First-principles data

We ran r2SCAN+SOC on Cu$_{2}$STe$_{2}$ (space group C2/m, No. 12) (in the Ag$_{2}$Te$_{2}$S lattice) (remark: doubtful: a control may not isolate what it is meant to, or may not be quite as described) and found that its mean density of states in a window of roughly ±0.2 eV centred on E$_{F}$ is 0.577 states/eV per atom.